Simulation summary

YPt5As in P4/mmm, neutral Pt vacancy (10-fold site), 28-atom cell / DFT (r2SCAN) / average DOS within approximately ±0.4 eV of the Fermi level: 0.281 states/eV per atom
D024 TiPd3 / HISS / average DOS within approximately ±0.4 eV of the Fermi level: 0.237 states/eV per atom
Hf3SnSe6Te2 in Cm / OFR2 / average DOS within approximately ±0.4 eV of the Fermi level: 0.191 states/eV per atom
Zr5Rh2Pt in Fmmm / r2SCAN+rVV10 / average DOS within approximately ±0.4 eV of the Fermi level: 1.044 states/eV per atom
HfRh4NiZn2 in P4/mmm, neutral Ni-on-Hf antisite, 32-site supercell / DFT-PBEsol / average DOS within approximately ±0.4 eV of the Fermi level: 0.861 states/eV per atom / spin polarization near E_F: -25.12 % / total spin moment per cell: 8.693 Bohr magnetons / largest atomic spin magnetic moment: 0.882 Bohr magnetons
K4HfTi3S8 in R-3m / DFT-PBEsol / average DOS within approximately ±0.4 eV of the Fermi level: 0.563 states/eV per atom / mixing energy relative to KHfS2 and KTiS2 in the R-3m structure: -5.064 meV atom⁻¹
CaNi3Al2 in P6/mmm / DFT (LDA) / average DOS within approximately ±0.4 eV of the Fermi level: 0.449 states/eV per atom
PdAl3 in Pnma / r2SCAN-L / average DOS within approximately ±0.4 eV of the Fermi level: 0.254 states/eV per atom